Simulation summary

We ran HSE06 ΔSCF on r2SCAN+rVV10 geometries on an F atom (in F5W; bonded to W; F-W 1.89 Å) of the adsorbed product of the step WF6 → WF5* + F* on clean InAs(110) surface (coverage = 0.64/nm2) (remark: its lab check passed, but had no case like this; the product may have lower forms; less sure, as electrons probably drifted into a level that the hole pulls down) and found that its F 1s BE (vs. E_vac of the adsorbate-free surface, one-point calibration to experiment) is 689.09 eV.
When the etch step (*Ge)GeF3 + HF(g) → *GeH + GeF4(g) (HF breaking the last Ge-Ge back bond; once the site has reacted with 2 F2) on F-terminated Ge(110) (one F per surface Ge atom) (periodic slab with a lateral area of 1.36 nm²) is calculated with r2SCAN+rVV10 (remark: this method missed its lab check on barriers), the E_a (from the adsorbed state) is 1.97 eV and the saddle-point energy relative to the separated-reactant asymptote is 1.71 eV.
We ran binary-encounter-Bethe (BEB) theory on G0W0 levels//ωB97X-D3(BJ) on gaseous BMe2(CH2tBu) (name: dimethyl(neopentyl)borane) (remark: not checked against measurements) and found that its total cross section for ionization by electron impact at 100 eV is 22.6 Å², its total cross section for ionization by electron impact at 200 eV is 17.6 Å², its total cross section for ionization by electron impact at 500 eV is 10.2 Å² and its total cross section for ionization by electron impact at 1000 eV is 6.15 Å².
We ran rev-vdW-DF2 on an ordered monolayer of the phosphonic acid C12H27O3P (R-PO(OH)2 → RPO3H* + ½ H2, R = dodecyl) on bare Al(111) (remark: this kind of calculation missed its lab check) and found that its energetically most favorable coverage on a per-molecule basis (out of 3.63, 4.15 and 4.84) is 3.63 molecules/nm².
We ran r2SCAN+rVV10 on the band of the O-H stretch of hydrogen-bonded OH bonded to Si (4 modes per cell) at the reacting site before the step O-H* + Hf(NMe2)4 → O-Hf(NMe2)3* + HNMe2 on β-Si3N4(0001) with 6.0 OH and 6.0 NH per nm² (1.5 nm² cell) (remark: such values missed their lab check in r2SCAN+rVV10) and found that its position of the band's lowest-lying mode in the harmonic approximation is 3605 cm⁻¹ and its ω_harm (highest mode of the band) is 3616 cm⁻¹.
When *HCOOH → *CHOH + *O on Ru(0001) predosed with oxygen to 9.8 atoms nm⁻² (simulation cell of 1.02 nm² in the surface plane) is calculated with harmonic transition-state theory on r2SCAN+rVV10//rev-vdW-DF2 (remark: the same calculation in rev-vdW-DF2 missed its lab check on clean surfaces' barriers; the barrier may be too high, as the path starts above the reactants' lowest state), the 200 °C forward rate constant, log10(k/s⁻¹) is -3.9, the 300 °C forward rate constant, log10(k/s⁻¹) is -1.1, the 400 °C forward rate constant, log10(k/s⁻¹) is 0.8, the base-10 logarithm of the per-site reverse rate constant in s⁻¹ at 300 °C and unit coverages is 5.2 and the log10(s_r) at 300 °C, with s_r the reactive sticking coefficient without blocking by the layer is -7.8.
When the gas-phase dissociation CrO2(OiPr)2⁺ → CrO2(OiPr) + OiPr⁺ (rearranged) is calculated with ωB97M-V//ωB97X-D3(BJ) (remark: not checked against measurements; the double hybrid and the other functionals disagree; the ion is at best metastable), the D(0 K) is -1.07 eV.
When Ar at the Σ5 (310)[001] symmetric tilt grain boundary in bcc Mo (most stable site, one solute atom per 0.78 nm²) is calculated with r²SCAN, the shortest Ar-Mo distance from the solute is 2.63 Å, the Ar solute charge from Bader analysis is -0.25 e and the V_Vor(Ar solute) is 18.7 Å^3.
When a free-standing (100) film of 6 cation layers cut from non-polar orthorhombic (Pbcn) Hf0.5Zr0.5O2 (indexed on a 4.9 × 5.7 × 5.2 Å cell, Hf and Zr in alternate planes, with 1 × (O replaced by NH) on each face per 30 Å² cell) is calculated with r2SCAN on r2SCAN+rVV10 geometries (remark: not checked against measurements; it may have no barrier to the lower form; only metastable), the E_surf (mean of both faces, relative to the crystal and free NH3 and H2O at 0 K) is 2.7 J/m2 and the ΔE vs. bulk m-phase (P21/c) and free NH₃ and H₂O at 0 K is 929.8 meV per cation.
When monolayer SnSiSSe in the SnS structure (Si, S above, Sn, Se below) (diagonally polarized form, fully relaxed) is calculated with r2SCAN+rVV10 (remark: not checked against measurements; the gap closes away from the polar form, so it's sensitive to the k-mesh), the ΔE vs. the polar structure is 161.83 meV per 4-atom cell.
We ran r²SCAN on Au at the coincidence interface of Cu(111) with Ta-terminated trigonal Ta2N(0001) (one solute atom per 0.72 nm², matched at 13:9 surface cells, rotated by 13.9°, Ta2N strained by -1.2% and -1.2%) (remark: this method missed its lab check; an idealized interface, with no sites tried inside the Ta2N; the conductor would break within itself first) and found that its Rice-Wang change in work of separation per solute atom, solute on the Cu fracture surface (negative if embrittling) is -0.48 eV and its ΔW_sep (solute on the Cu fracture surface) is -0.11 J/m2.
We ran rev-vdW-DF2 on CH₃ adsorbed on Al-terminated D023-ZrAl₃(110) (remark: this method missed its lab check) and found that its adsorption energy (negative values indicate binding) is -2.19 eV and its formation energy (reference species: CH₄(g), H₂(g)) is 0.27 eV.